Simulation summary

ZrSiO4 in I41/amd, C substituting for Si, 12.5% C / HSE / calculated width of the largest electronic gap close to EF: 6.195 eV / calculated gap between the highest occupied and lowest unoccupied levels: 6.195 eV [experiment: undoped ZrSiO4 (body-centred tetragonal, I41/amd): band gap = 6.5 eV (approximate)]